DFT results

Ga₂Au₃Ba₃ (space group Cmcm) was studied in r²SCAN, where its bandwidth of hyperbolic dispersion equals 0.00 eV and its average interband ε₂ between 800 and 2500 nm equals 34.